gaseous TaCl4(OCH2CF3), name: tetrachloro(2,2,2-trifluoroethoxo)tantalum / binary-encounter-Bethe (BEB) theory on G0W0 levels//ωB97X-D3(BJ) (remark: not checked against measurements) / peak total electron-impact ionisation cross-section: 25.9 Å² / E(σ$_{max}$) for electron-impact ionization: 82 eV
gaseous AlH(OtBu), name: (tert-butoxo)hydridoaluminium / binary-encounter-Bethe (BEB) theory on G0W0 levels//ωB97X-D3(BJ) (remark: this method missed its lab check) / peak total electron-impact ionisation cross-section: 17.0 Å²
gaseous NbCl4(NEtMe), name: tetrachloro(ethylmethylamido)niobium / binary-encounter-Bethe (BEB) theory on G0W0 levels//ωB97X-D3(BJ) (remark: not checked against measurements) / peak total electron-impact ionisation cross-section: 29.5 Å² / E(σ$_{max}$) for electron-impact ionization: 70 eV
gaseous SnCl3(NH2), name: amidotrichlorotin / binary-encounter-Bethe (BEB) theory on Hartree-Fock orbitals with an ωB97M-V threshold (remark: this method missed its lab check) / peak total electron-impact ionisation cross-section: 14.4 Å²
gaseous ZnCl2(PMe3), name: dichloro(trimethylphosphine)zinc / binary-encounter-Bethe (BEB) theory on G0W0 levels//ωB97X-D3(BJ) (remark: this method missed its lab check) / peak total electron-impact ionisation cross-section: 22.6 Å²
gaseous WCl5(py), name: pentachloro(pyridine)tungsten / binary-encounter-Bethe (BEB) theory on Hartree-Fock orbitals with an ωB97M-V threshold (remark: not checked against measurements; its ionization threshold is unsure) / peak total electron-impact ionisation cross-section: 30.2 Å² / E(σ$_{max}$) for electron-impact ionization: 74 eV
gaseous SnCl3(NCO), name: trichloro(isocyanato)tin / binary-encounter-Bethe (BEB) theory on Hartree-Fock orbitals with an ωB97M-V threshold (remark: this method missed its lab check) / peak total electron-impact ionisation cross-section: 15.2 Å²
gaseous Sn(SiH3)4, name: tetrakis(silyl)tin / binary-encounter-Bethe (BEB) theory on G0W0 levels//ωB97X-D3(BJ) (remark: this method missed its lab check) / peak total electron-impact ionisation cross-section: 23.8 Å²
gaseous AsMe2(NEt2), name: (diethylamino)dimethylarsine / binary-encounter-Bethe (BEB) theory on Hartree-Fock orbitals with an ωB97M-V threshold (remark: this method missed its lab check) / peak total electron-impact ionisation cross-section: 22.8 Å²
gaseous BCl2(OH2), name: aquadichloroboron / binary-encounter-Bethe (BEB) theory on G0W0 levels//ωB97X-D3(BJ) (remark: this method missed its lab check) / peak total electron-impact ionisation cross-section: 11.7 Å²
gaseous Hf(SiCl3)(NMe2)3, name: tris(dimethylamido)(trichlorosilyl)hafnium / binary-encounter-Bethe (BEB) theory on G0W0 levels//ωB97X-D3(BJ) (remark: not checked against measurements) / peak total electron-impact ionisation cross-section: 44.4 Å² / E(σ$_{max}$) for electron-impact ionization: 70 eV
gaseous Zn(NHMe), name: (methylamido)zinc / binary-encounter-Bethe (BEB) theory on G0W0 levels//ωB97X-D3(BJ) (remark: this method missed its lab check) / peak total electron-impact ionisation cross-section: 9.20 Å²
gaseous Hf(NMe2)3(O2CH), name: tris(dimethylamido)(formato)hafnium / binary-encounter-Bethe (BEB) theory on G0W0 levels//ωB97X-D3(BJ) (remark: not checked against measurements) / peak total electron-impact ionisation cross-section: 36.2 Å² / E(σ$_{max}$) for electron-impact ionization: 76 eV
gaseous PClBr2, name: dibromochlorophosphine / binary-encounter-Bethe (BEB) theory on G0W0 levels//ωB97X-D3(BJ) (remark: this method missed its lab check) / peak total electron-impact ionisation cross-section: 15.3 Å²
gaseous InMe(O2CH), name: (formato)(methyl)indium / binary-encounter-Bethe (BEB) theory on Hartree-Fock orbitals with an ωB97M-V threshold (remark: this method missed its lab check) / peak total electron-impact ionisation cross-section: 11.2 Å²
gaseous Rh(NH2)3, name: triamidorhodium / binary-encounter-Bethe (BEB) theory on G0W0 levels//ωB97X-D3(BJ) (remark: not checked against measurements) / peak total electron-impact ionisation cross-section: 16.4 Å² / E(σ$_{max}$) for electron-impact ionization: 74 eV
gaseous SiCl3I, name: trichloroiodosilane / binary-encounter-Bethe (BEB) theory on G0W0 levels//ωB97X-D3(BJ) (remark: this method missed its lab check) / peak total electron-impact ionisation cross-section: 17.8 Å²
gaseous RhF2(OH), name: difluoro(hydroxo)rhodium / binary-encounter-Bethe (BEB) theory on G0W0 levels//ωB97X-D3(BJ) (remark: not checked against measurements) / peak total electron-impact ionisation cross-section: 9.69 Å² / E(σ$_{max}$) for electron-impact ionization: 101 eV
gaseous Pt(OH), name: hydroxoplatinum / binary-encounter-Bethe (BEB) theory on G0W0 levels//ωB97X-D3(BJ) (remark: not checked against measurements) / peak total electron-impact ionisation cross-section: 9.82 Å² / E(σ$_{max}$) for electron-impact ionization: 75 eV
gaseous CdCl2, name: cadmium dichloride / binary-encounter-Bethe (BEB) theory on Hartree-Fock orbitals with an ωB97M-V threshold (remark: this method missed its lab check) / peak total electron-impact ionisation cross-section: 10.2 Å²
gaseous CuCl(C2Me2), name: (2-butyne)chlorocopper / binary-encounter-Bethe (BEB) theory on G0W0 levels//ωB97X-D3(BJ) (remark: not checked against measurements) / peak total electron-impact ionisation cross-section: 16.0 Å² / E(σ$_{max}$) for electron-impact ionization: 90 eV
gaseous BMe2Ph, name: dimethyl(phenyl)borane / binary-encounter-Bethe (BEB) theory on Hartree-Fock orbitals with an ωB97M-V threshold (remark: this method missed its lab check) / peak total electron-impact ionisation cross-section: 20.1 Å²
gaseous ZnMe(CH2SiMe3), name: methyl(trimethylsilylmethyl)zinc / binary-encounter-Bethe (BEB) theory on G0W0 levels//ωB97X-D3(BJ) (remark: this method missed its lab check) / peak total electron-impact ionisation cross-section: 22.5 Å²
gaseous HNC, name: hydrogen isocyanide / binary-encounter-Bethe (BEB) theory on G0W0 levels//ωB97X-D3(BJ) (remark: this method missed its lab check) / peak total electron-impact ionisation cross-section: 3.72 Å²